| Compound | Symmetry | System | Method | Remark | Calculated VBM–CBM gap [eV] |
|---|---|---|---|---|---|
| Rb$_2$ScAlF$_4$Cl$_4$ | I4/mmm | - | GW (G0W0@HSE06) | - | 9.01 |
| ZrTi5C6 | C2/m | (010) surface, 4.6 Å film | HSE06 | - | 0.00 |
| InGa$_3$N$_2$As$_2$ | P3m1 | (11$\bar{2}$0) surface, slab thickness = 7.2 Å | HSE06 | - | 1.20 |
| TiCu2Al | P63/mmc | (10-10) surface, 3.5 Å film | optPBE-vdW | - | 0.00 |
| Ti$_3$CN$_2$ | P4/nmm | (100) surface, slab thickness = 6.0 Å | HSE06 | - | 0.00 |
| MnFeCoNi | P3m1 | (11$\bar{2}$0) surface, slab thickness = 3.7 Å | HSE06 | - | 0.00 |
| Ti3VC2P2 | P3m1 | (11-20) surface, 4.7 Å film | r2SCAN | - | 0.00 |
| MoIr$_5$ | Amm2 | - | SCAN+rVV10 | - | 0.00 |
| LaZrTe$_3$ | C2/m | (001) surface, slab thickness = 9.4 Å | HSE12s | - | 0.00 |
| Ti$_3$MoC$_4$ | I4/mmm | (100) surface, slab thickness = 4.3 Å | HSE06 | - | 0.00 |
| CaPtPdGa$_2$ | P4/nmm | (100) surface, slab thickness = 8.2 Å | HISS | - | 0.00 |
| In2GaP2Sb | Cm | (010) surface, 6.3 Å film | HSE06 | - | 0.94 |
| ZrBrCl | R3m | two-dimensional (2D) nanosheet, number of layers: 2 | N12-SX | - | 1.08 |
| TiNb$_4$Ge$_3$ | I4/mcm | - | HSE12s | - | 0.00 |
| Y$_2$AuAg$_3$ | P4mm | (110) surface, slab thickness = 7.8 Å | HSE06 | - | 0.00 |
| half-Heusler MgPdSb | - | (110) surface, slab thickness = 6.6 Å | HISS | - | 0.00 |
| Ba$_3$Zn$_2$Ge$_4$ | - | (110)-oriented film, approximately 8 Å thick, indexed in the ordered unit cell, with Mg on the outermost Zn sites | HSE06 | - | 0.00 |
| SrInN | - | (100)-oriented film, approximately 10 Å thick, indexed in the ordered unit cell, with Ag on the outermost In sites | HSE06 | doubtful: the run may have ended in a false, metastable or unconverged electronic or spin state | 0.00 |
| B19′ TiPd | - | (010) surface, slab thickness = 11.3 Å | HSE06 | - | 0.00 |
| rubidium potassium fluoride (RbK4F5) | - | (110) slab, about 11 Å thick ({321} on the underlying cubic axes), with Tl for the outermost K | HISS | - | 6.30 |
| CaMnIrGe$_2$ | I$\bar{4}$m2 | (100) surface, slab thickness = 8.0 Å | HISS | - | 0.00 |
| Sc2ZnN | Cmcm | (001) surface, 8.8 Å film | PBEsol | - | 0.00 |
| Ca$_2$PdPtAu$_2$Al$_4$ | Amm2 | - | HSE12s+SOC | - | 0.00 |
| MgSn$_4$Te$_5$ | R$\bar{3}$m | (11$\bar{2}$0) surface, slab thickness = 8.8 Å | HSE03 | - | 1.24 |